Computed values

r2SCAN+rVV10 gives the reaction In-O + NH3 → In-NH2 + H-O of one molecule with one In-O bond in glassy In2O3 (at one 2.24 Å bond picked as typical, with the attacked In bonded to 6 O, and the leaving O to 4 In at angles of 99°, 100° and 103° to the bond, with the molecule beside it, before it reacts) (remark: a learned potential made the glass; other bonds change too) a q_Bader(attacked In) of 1.90 e, an AIM charge on the departing oxygen atom of -1.26 e, a QTAIM charge of the molecule's N atom of -1.38 e and a Bader charge q(H) of the transferred atom of 0.51 e.